Simulation summary

According to rev-vdW-DF2, the adsorbed Ta(CH3)2 species on the N-terminated (10-11) facet of ε-phase TaN (remark: this method missed its lab check) has an E_f [reference phases: Ta(s), CH4(g), H2(g)] of 0.42 eV.

At the LAK on r²SCAN geometries level, a Zn atom (neighbours O at 1.97, 1.97 and 2.07 Å; nearest metal Ga at 2.79 Å; 1.37 Å from the defect) at an O vacancy (charge +1; the missing O was bonded to 1 Ga and 3 Zn; nearest metals Zn at 1.4 Å, Ga at 1.6 Å, Ga at 3.2 Å, Zn at 3.2 Å and Ga at 3.6 Å) in amorphous In-Ga-Zn oxide (In:Ga:Zn = 1:3:2) (remark: a learned potential made the glass; this form is never the stable one in HSE06) shows a s-orbital spin population in the atom's PAW sphere of 0.077 electrons, an on-site p spin magnetisation within the PAW radius of 0.067 electrons and a local d spin magnetization in the PAW sphere of 0.003 electrons.

At the r²SCAN+rVV10 level, the polar Pca2₁ phase of ZrO2 with 3.12 cat.% Ni and compensating vacancies on 1.56% of O sites (zero stress, single Zr31NiO63 SQS, homogeneous polarization switching via the tetragonal phase) (remark: not checked against measurements) shows a relative energy of the reversed state (initial state = 0, dopants not redistributed) of 19.2 meV per formula unit and a half of the polarisation reversal 2P_s along the c-axis of 49.3 μC/cm².

At the DFT (LDA) level, cation–anion co-doped tetragonal Hf0.5Zr0.5O2 (P42/nmc) with Nb on 6.25% of cation sites and N on 3.12% of anion sites (fully relaxed, single Hf15Zr15Nb2O62N2 SQS) (remark: not checked against measurements) shows a direction-averaged optical permittivity of 5.62.

At the HSE06 ΔSCF on r²SCAN+rVV10 geometries level, an F atom (bonded to C of the surface; accepting an H bond from O) of reacted XeF2 (split into Xe (with no bond to the surface), F (on Si) and CH3F (with CH3 from the slab, with no bond to the surface)) on α-cristobalite SiO2(101) surface with 2.4 OSi(CH3)3 and 2.4 OH groups per nm² (0.61 nm⁻² coverage) (remark: its lab check passed, but had no case like this; one of several forms of this termination; other products may be lower) shows a binding energy E_b of the fluorine 1s level with respect to the vacuum level of the surface without adsorbates (calibrated to one measured line) of 691.57 eV.

At the HSE06 on r²SCAN geometries level, a Zn atom (bonded to 4 O; 3.47 Å from the defect) at an O vacancy (charge +2; the missing O was bonded to 1 In, 1 Ga and 1 Zn; nearest metals Zn at 2.3 Å, Zn at 2.8 Å, Ga at 3.0 Å, Ga at 3.0 Å and In at 3.2 Å) in InGaZnO4 (amorphous, quench rate = 3 K/ps) (remark: such values missed their lab check; a learned potential made the glass) shows a ⁶⁷Zn C_Q of 22.5 MHz.

At the DFT-r2SCAN level, an In atom (bonded to 6 O; 3.44 Å from the defect) at an O vacancy holding one H (charge +1; as H on metal; the missing O was bonded to 2 In and 1 Ga; nearest metals In at 2.0 Å, In at 2.1 Å, Ga at 2.8 Å, In at 3.1 Å and Ga at 3.2 Å) in amorphous oxide of In and Ga in the atomic ratio 2:1 (remark: such values missed their lab check, which had only other elements; a learned potential made the glass; includes a lasting rearrangement of the glass) shows a nuclear quadrupole interaction constant C_Q(¹¹⁵In) of 150 MHz and an asymmetry parameter of the nuclear quadrupole interaction of 0.89.

At the harmonic transition-state theory on r²SCAN+rVV10//rev-vdW-DF2 level, the surface reaction SiFI2* → SiI2* + F* on the Ni-terminated δ-Ni2Si(100) surface (axes b < a < c) (remark: the same calculation in rev-vdW-DF2 missed its lab check on barriers; a bond is so stretched that an adsorbate may be little more than its pieces) shows a log10 of the reverse reaction rate per site in s⁻¹ at unit coverages and 300 °C of 3.0.

According to r²SCAN+SOC + Boltzmann transport with a constant mean free path, Zr3In in Pm-3m (r2SCAN structure) (remark: the same calculation in r2SCAN missed its lab check) has an ordinary R_H (295 K, B → 0) of 3.67 ×10⁻¹⁰ m³/C.

At the DFT-HSE06 level, the chromium interstitial (Cr_i) in B1 magnesium oxide (remark: a lower state may be missing; this method missed its lab check) shows a lowest stable charge state of 0.00 e.

According to scalar-relativistic PBE0, an isolated pair of neutral Mg and Sn atoms (lowest electronic state found, relative to the separate atoms) (remark: not checked against measurements) has a potential energy of interaction with the atoms 1.1 Å apart of 67.77 eV, a potential energy of interaction with the atoms 1.2 Å apart of 45.23 eV, a potential energy of interaction with the atoms 1.3 Å apart of 31.07 eV, a potential energy of interaction with the atoms 1.4 Å apart of 21.72 eV, a potential energy of interaction with the atoms 1.5 Å apart of 15.33 eV and a potential energy of interaction with the atoms 1.6 Å apart of 10.80 eV.

According to r²SCAN-D4//ωB97X-D3(BJ), gaseous SiMe3(NEtMe) (name: (ethylmethylamino)trimethylsilane) (remark: not checked against measurements) has a VIE of 7.56 eV and an IE_ad of 7.16 eV.